Calculated properties

PBEsol run on Be2SnSiP4 (space group I-4), Au substituting for Be (site 1 of 2), 1 in 10 (remark: doubtful: the moment doesn't fit the electron count, so bands are partly filled on this k-mesh) finished: net spin moment of the cell = 0.707 μB, largest spin moment on one atom = 0.082 μB
N12 run on NaAl2TaO6 (space group R-3, No. 148) finished: volume = 10.8 Å³/atom
TASK run on CaBi2RuO6 (space group R3, No. 146), Cd substitutional on Bi (site 1 of 2), 1 in 6 finished: density of states within about 0.4 eV of the Fermi level = 0.267 states/eV per atom, spin polarisation near the Fermi level = -99.89 %, net spin moment of the cell = 7 μB, largest spin moment on one atom = 1.883 μB
HSE06 run on Pd9ZnBi2 (space group P4/mmm, No. 123), neutral Pd-on-Bi antisite, 24-atom cell finished: density of states within about 0.4 eV of the Fermi level = 0.508 states/eV per atom
optB86b-vdW run on Li2Cu2TeO6 (space group C2/m, No. 12), Hg substitutional on Li, 1 in 8 (remark: doubtful) finished: net spin moment of the cell = 0.056 μB, largest spin moment on one atom = 0.501 μB
HSE06 run on Hf2ZrC3 (space group P-3m1, No. 164) finished: density of states within about 0.4 eV of the Fermi level = 0.107 states/eV per atom
r²SCAN-L run on TaIr3Al2 (space group P4/mmm, No. 123), Ga substitutional on Al, 1 in 8 (remark: doubtful: it includes the strain energy of another functional's geometry) finished: substitution energy = 1.11 eV
r²SCAN run on La2PdCu3Ge4 (space group P-4m2, No. 115) finished: lattice constant a = 4.312 Å, lattice constant c = 9.929 Å